{"formula": "KCN (potassium cyanide)", "sg": "Pmmn, #59", "xc": "SCAN", "K0 [GPa]": 18, "measured": "KCN (cubic, Fm-3m): bulk modulus 14.3 GPa (single crystal, 298 K, derived from single-crystal elastic constants)"}